DFT results

| formula | system | theory | remark | result |
|---|---|---|---|---|
| Si(100)(2×1) with 0.5 ML NH<sub>2</sub> and 0.5 ML H paired on each dimer, with NH<sub>2</sub> confined to one side of the row | C atom (bonded to 2 H, C and Ga; one of 3 alike) of intact adsorbed GaEt3, adsorption density 0.85 nm⁻² | r2SCAN on r2SCAN+rVV10 geometries | - | Bader charge of C (ground state) -0.31 e; Bader charge of C (with the core hole, counting its charge) -1.15 e; adsorbate's gain of Bader electrons with the core hole (which overstates the charge transfer) 0.09; range of the initial-state C 1s shifts over the like atoms (highest less lowest) 0.23 eV |
| hydroxylated monoclinic HfO<sub>2</sub> (001) facet with 7.6 μ-OH groups per nm² | C atom (in C2H5Zn; bonded to 3 H and C) of the adsorbed product of the step O-H* + ZnEt2 → O-ZnEt* + C2H6, adsorption density 0.95 nm⁻² | r2SCAN on r2SCAN+rVV10 geometries | the product may have lower forms | Bader charge of C (ground state) 0.06 e; Bader charge of C (with the core hole, counting its charge) -1.06 e; adsorbate's gain of Bader electrons with the core hole (which overstates the charge transfer) 0.11 |
| CoSi<sub>2</sub>(111) (bare, Si-Co-Si termination) | C atom (in CH3; bonded to 3 H, and to Si of the surface) of reacted AlMeCl2 (split into AlCl2 (on Co) and CH3 (on Si)), adsorption density 0.91 nm⁻² | r2SCAN on r2SCAN+rVV10 geometries | other products may be lower | Bader charge of C (ground state) -0.78 e; Bader charge of C (with the core hole, counting its charge) -1.38 e; adsorbate's gain of Bader electrons with the core hole (which overstates the charge transfer) 0.45 |
| bare (10-10)-oriented β-Si<sub>3</sub>N<sub>4</sub> surface | C atom (bonded to 2 H, C and S) of intact adsorbed EtSH, adsorption density 0.76 nm⁻² | r2SCAN on r2SCAN+rVV10 geometries | - | Bader charge of C (ground state) -0.10 e |
| a-InGaZnO<sub>4</sub> (6.9 OH/nm²) | C atom (bonded to 3 H and C; one of 4 alike) of intact adsorbed SiH2(NEt2)2, adsorption density 0.43 nm⁻² | r2SCAN on r2SCAN+rVV10 geometries | one small patch, and a learned potential made the glass; the surface is metastable, as it has a lower form; at best metastable, as a reacted form is lower; a bond of the surface opens | Bader charge of C (ground state) 0.00 e; Bader charge of C (with the core hole, counting its charge) -1.12 e; adsorbate's gain of Bader electrons with the core hole (which overstates the charge transfer) 0.07; range of the initial-state C 1s shifts over the like atoms (highest less lowest) 0.61 eV |
| bare monoclinic ZrO2(-111) | C atom (bonded to O and Co, and to O of the surface) of intact adsorbed dicobalt hexacarbonyl tert-butylacetylene, coverage 0.75 per nm² | r2SCAN on r2SCAN+rVV10 geometries | at best metastable, as a reacted form is lower; less sure, as electrons probably drifted into a level that the hole pulls down | Bader charge of C (with the core hole, counting its charge) 0.46 e; adsorbate's gain of Bader electrons with the core hole (which overstates the charge transfer) 0.71 |
| bare GaN(10-10) | C atom (bonded to 3 H and C; one of 2 alike) of intact adsorbed iPrOH, coverage 1.01 per nm² | r2SCAN on r2SCAN+rVV10 geometries | at best metastable, as a reacted form is lower | Bader charge of C (ground state) -0.02 e; Bader charge of C (with the core hole, counting its charge) -1.12 e; adsorbate's gain of Bader electrons with the core hole (which overstates the charge transfer) 0.12; range of the initial-state C 1s shifts over the like atoms (highest less lowest) 0.13 eV |
| bare Ta(110) slab | C atom (in C2H5; bonded to 2 H and C, and to 3 Ta of the surface) of reacted ZnEt2 (split into C2H5Zn (on Ta) and C2H5 (on Ta)), adsorption density 0.81 nm⁻² | r2SCAN on r2SCAN+rVV10 geometries | other products may be lower | Bader charge of C (ground state) -0.60 e; Bader charge of C (with the core hole, counting its charge) -1.27 e; adsorbate's gain of Bader electrons with the core hole (which overstates the charge transfer) 0.63 |
| Cl-terminated Si<sub>0.5</sub>Ge<sub>0.5</sub>(100)-(2×1) (one Cl per dimer atom) | C atom (in CH3; bonded to 3 H, and to Ge of the surface) of reacted AlMe2(OiPr) (split into C4H10AlClO (with Cl from the slab, with no bond to the surface) and CH3 (on Ge)), adsorption density 0.82 nm⁻² | r2SCAN on r2SCAN+rVV10 geometries | one random arrangement of the alloy; other products may be lower | Bader charge of C (ground state) -0.47 e; Bader charge of C (with the core hole, counting its charge) -1.24 e; adsorbate's gain of Bader electrons with the core hole (which overstates the charge transfer) 0.48 |
| 4H-SiC | Ag<sub>Si</sub> defect, polytype 4H, defect charge -3, Si position with 4-fold C coordination at 1.88-1.89 Å | r²SCAN | - | Bader charge of C (one atom 2.1 Å from the defect's centre) -2.56 e; Bader charge of C (mean over 3 atoms 2.2 Å from the defect's centre) -2.57 e; Bader charge of Si (mean over 3 atoms 3.0 Å from the defect's centre) 2.74 e; Bader charge of Si (mean over 6 atoms 3.1 Å from the defect's centre) 2.75 e; Bader charge of Si (mean over 3 atoms 3.2 Å from the defect's centre) 2.74 e |
| hydroxylated α-Al<sub>2</sub>O<sub>3</sub>(0001) (15.3 bridging OH/nm²) | C atom (bonded to H, O and 2 C; one of 3 alike) of intact adsorbed Al(OiPr)3, adsorption density 0.73 nm⁻² | r2SCAN on r2SCAN+rVV10 geometries | - | Bader charge of C (ground state) 0.60 e; Bader charge of C (with the core hole, counting its charge) -0.54 e; adsorbate's gain of Bader electrons with the core hole (which overstates the charge transfer) 0.08; range of the initial-state C 1s shifts over the like atoms (highest less lowest) 0.20 eV |
| bare (010)-oriented β-Ga<sub>2</sub>O<sub>3</sub> surface | C atom (bonded to H and 2 O, and to O of the surface) of intact adsorbed HCOOH, adsorption density 0.73 nm⁻² | r2SCAN on r2SCAN+rVV10 geometries | the surface is metastable, as it has a lower form; at best metastable, as a reacted form is lower; a bond of the surface opens | Bader charge of C (ground state) 1.65 e; Bader charge of C (with the core hole, counting its charge) 0.46 e; adsorbate's gain of Bader electrons with the core hole (which overstates the charge transfer) 0.68 |